First-principles data

According to hybrid DFT (HSE06), HgNa₂Cs₃F₉ (P3̄m1, no. 164) has a theoretical energy band gap of 0.40 eV.